With r²SCAN, we obtain for MnTa6C3S6 [C2/m] a Fermi-level DOS including spin-orbit effects of 0.24 per eV per atom and a SOC-corrected cohesive energy of 6.60 eV/atom. Calculations on HfZrIr2 [Cmcm] with r²SCAN yield a Fermi-level DOS including spin-orbit effects of 0.33 per eV per atom and a SOC-corrected cohesive energy of 7.13 eV/atom. With r²SCAN, we obtain for Sr2Au7Sn [P-4m2] a Fermi-level DOS including spin-orbit effects of 0.30 per eV per atom. Calculations on BaBi2Sb [C2/m] with r2SCAN+rVV10 yield a Fermi-level DOS including spin-orbit effects of 0.44 per eV per atom. Calculations on TaPd5 [C2/m] with r²SCAN yield a Fermi-level DOS including spin-orbit effects of 0.68 per eV per atom. Calculations on Hf5Ge2Si2 [Cmce] with r²SCAN yield a Fermi-level DOS including spin-orbit effects of 0.58 per eV per atom. Calculations on TlPu2S6 [Immm] with r²SCAN yield a Fermi-level DOS including spin-orbit effects of 0.39 per eV per atom. With r²SCAN, we obtain for LaAuAl [Imm2] a Fermi-level DOS including spin-orbit effects of 0.53 per eV per atom. Calculations on La2Rh4SnGe3 [P-4m2] with r²SCAN yield a Fermi-level DOS including spin-orbit effects of 0.57 per eV per atom. With r2SCAN+rVV10, we obtain for Rb2MgTlSb2 [Ibam] a Fermi-level DOS including spin-orbit effects of 0.14 per eV per atom. With r²SCAN, we obtain for Au8Ga2Sn [C2/m] a Fermi-level DOS including spin-orbit effects of 0.31 per eV per atom. Calculations on Mg5In4Bi [P4/mmm] with r²SCAN yield a Fermi-level DOS including spin-orbit effects of 0.41 per eV per atom.